Simulation summary

compound	space group	case	method	mean-field Curie temperature by the fit to orders in HSE06 [K]	Curie-Weiss temperature by the fit to orders in HSE06 [K]	magnon bandwidth by the fit to orders in HSE06 [meV]	spin-wave stiffness by the fit to orders in HSE06 [meV Å²]
inverse spinel nickel ferrite	No. 74	transition: Curie	HSE06 fit to orders	882	-859	118	1204